Simulation summary

MgRuRhSi (space group #216) was studied in r2SCAN+SOC, where its DOS within ~0.4 eV of E_F equals 0.333 states/eV per atom.